* hexagonal AsP [P6₃mc], orbitals: As P: r2SCAN+D4 share of As p at the bottom of a free layer's empty states 40 %, share of P s at the bottom of a free layer's empty states 6 %, share of P p at the bottom of a free layer's empty states 39 %